Calculated properties

Within HSE06 hybrid DFT, the complex formed by an O vacancy defect and Si incorporated on the Hf sublattice in HfO₂ in Pca2₁, No. 29 (charge +1, spin 1/2, on the O site with 4 Hf at a mean 2.18 Å, about C1 symmetry, nucleus: Hf with 6 O at 2.03 to 2.23 Å, 3.48 Å from the atom with the most spin) (remark: the electron may be partly the host's own) is found to have a net spin on the atom (in its Voronoi cell) of 0.205 electrons, a net s spin on the atom (in its PAW sphere) of 0.003 electrons, a net p spin on the atom (in its PAW sphere) of 0.007 electrons and a net d spin on the atom (in its PAW sphere) of 0.086 electrons. Within r²SCAN on HSE06 geometries, the complex formed by Ti incorporated on the Si sublattice and P incorporated on the C sublattice in 4H-SiC in P6₃mc, No. 186 (4H polytype, charge 0, spin 1/2, on the quasi-cubic site of C and the quasi-cubic site of Si, about Cs symmetry, nucleus: Si with 3 C at 1.86 to 1.87 Å and 1 P at 2.15 Å, 3.76 Å from the atom with the most spin, mean of 2 alike) (remark: not fully relaxed) is found to have a net spin on the atom (in its Voronoi cell) of 0.015 electrons.